DFT results

| Crystal | Case | Functional | Remark | A(¹³C) principal value (smallest in magnitude) [MHz] | Principal ¹³C hyperfine coupling constant of intermediate magnitude [MHz] | A(¹³C) principal value (largest in magnitude) [MHz] | Core-polarization contribution to the ¹³C isotropic hyperfine coupling constant [MHz] |
|---|---|---|---|---|---|---|---|
| 4H-carborundum | Ag interstitial defect, 4H polytype, charge 0, spin 1/2, about Cs symmetry, nucleus: C with 4 Si at 1.87 to 1.96 Å and 1 Ag at 2.30 Å, 1.96 Å from the atom with the most spin, mean of 2 alike | HSE06 | this charge is never the stable one | 22.8 | 22.9 | 33.6 | -2.57 |
| cubic diamond (carbon) | complex of a substitutional As impurity and a C self-interstitial, charge 0, spin 1/2, about Cs symmetry, nucleus: C with 3 C at 1.33 to 1.45 Å and 1 As at 2.01 Å, part of the defect, 1.33 Å from the atom with the most spin | HSE06 | its atoms moved far from the named sites | -23.3 | -24.8 | -30.5 | 2.56 |